Simulation summary

With ωB97M-V//ωB97X-D3(BJ), we obtain for gaseous Rh(CH3NC(CH2)NCH3)(CO)2 a GS spin multiplicity of 2. With r2SCAN+rVV10, we obtain for a 0°-aligned MoSe₂/MoSe₂ bilayer (bottom layer AbA, top layer BcB) (stacking listed bottom to top, anions in uppercase, symmetric dual-gate doping, electronic temperature 300 K, fixed atomic positions) (remark: not checked against measurements) a n_1/n_tot (layers numbered from the bottom) at electron doping n_tot = 0.3×10¹³ cm⁻² of 0.66, a n_2/n_tot (layers numbered from the bottom) at electron doping n_tot = 0.3×10¹³ cm⁻² of 0.34, a n_1/n_tot (layers numbered from the bottom) at electron doping n_tot = 1×10¹³ cm⁻² of 0.61, a n_2/n_tot (layers numbered from the bottom) at electron doping n_tot = 1×10¹³ cm⁻² of 0.39, a n_1/n_tot (layers numbered from the bottom) at electron doping n_tot = 3×10¹³ cm⁻² of 0.56 and a n_2/n_tot (layers numbered from the bottom) at electron doping n_tot = 3×10¹³ cm⁻² of 0.44. With r2SCAN+rVV10, we obtain for an Al monomer on Ag(111) a d_TS(ad–Ag), shortest, lowest-barrier hop of 2.51 angstrom, a saddle-point height over the outermost atom of the clean surface, lowest-energy hopping path of 1.90 angstrom, a Bader charge at the saddle point of the lowest-barrier hop of 0.76 e and a Hirshfeld spin moment (absolute value) of the diffusing adatom at the top of the lowest hopping barrier of 0.00 Bohr magnetons. Calculations on Mo solute in tungsten silicide WSi₂ (space group I4/mmm) (rich conditions defined by equilibrium with the elemental solids or by vacancy formation energies falling to zero, other intermetallic or compound phases disregarded) with optB86b-vdW on r2SCAN geometries (remark: not checked against measurements; may not be converged with the cell's size; this route is in doubt) yield a Q_int (equilibrium, W-rich, from the most stable site) of 9.54 eV and a Q_int (equilibrium, Si-rich, from the most stable site) of 10.46 eV.